At the r2SCAN+rVV10 level, Hf2SSe3 in Pm, no. 6 shows a hole effective mass mh* harmonically averaged over directions of 0.290 m_e.
According to vdW-DF-C09, YLuLa2O6 in P-3m1 (remark: doubtful) has a hole effective mass mh* harmonically averaged over directions of 3.917 m_e.
At the DFT (LDA) level, CH4 in I-43m, no. 217 (at 1 GPa) (remark: doubtful) shows a hole effective mass mh* harmonically averaged over directions of 1.302 m_e.
According to DFT-PBEsol, HfSrSe3 in Cmcm, no. 63 has a hole effective mass mh* harmonically averaged over directions of 0.381 m_e.